Computed values

We ran SCAN on Fe3C (P6322) and found that its density of states within about 0.2 eV of the Fermi level is 0.513 states/eV per atom, its spin polarisation near the Fermi level is -25.02 % and its largest spin moment on one atom is 2.331 μB.